[r2SCAN] Cs3 F8 Nb1 [No. 121]: calculated energy band gap = 4.59 eV